First-principles data

ordered W0.5Mo0.5Te2, two-dimensional (2D) nanosheet, +1.6% biaxial strain in its plane by r2SCAN -> calculated direct band gap 0.984 eV